Calculated properties

At the MS2 level, CrB-type YSi shows an electronic density of states near the Fermi level (within about 0.2 eV) of 0.498 states/eV per atom and a mean Fermi velocity ⟨vF⟩ of 4.607 10⁵ m/s.
According to GGA-PBEsol, Zr2AlC MAX phase has an electronic density of states near the Fermi level (within about 0.2 eV) of 0.329 states/eV per atom.
At the r²SCAN level, FeCoSi4 in R-3m (at 15 GPa) shows an electronic density of states near the Fermi level (within about 0.2 eV) of 0.514 states/eV per atom.
According to GGA-PBE, HfWTe8 (hafnium tungsten telluride) in P422, #89 (-0.75% isotropic strain within the (001) plane) has an electronic density of states near the Fermi level (within about 0.2 eV) of 0.299 states/eV per atom, a total energy per atom referenced to zero strain of 0.969 meV/atom and an average in-plane stress (tensile positive) of -0.687 GPa.
According to GGA-PBE, BiTe (bismuth telluride) in Fm-3m, #225 (+0.5% isotropic strain within the (110) plane) has an electronic density of states near the Fermi level (within about 0.2 eV) of 0.835 states/eV per atom, a total energy per atom referenced to zero strain of 0.090 meV/atom and an average in-plane stress (tensile positive) of 0.159 GPa.
At the GGA-PBEsol level, ordered KTa0.5Nb0.5S3 in Pmm2, #25 shows an electronic density of states near the Fermi level (within about 0.2 eV) of 0.135 states/eV per atom.
According to GGA-PBEsol, ZrNiSi2 (zirconium nickel silicide) in Pmn21, #31 (+0.75% isotropic strain within the (100) plane) has an electronic density of states near the Fermi level (within about 0.2 eV) of 0.289 states/eV per atom, a total energy per atom referenced to zero strain of 1.140 meV/atom and an average in-plane stress (tensile positive) of 1.776 GPa.
According to GGA-PBE, BaTaInSi2 in Cmmm (on the lattice of BaHfInSi2) has an electronic density of states near the Fermi level (within about 0.2 eV) of 0.721 states/eV per atom.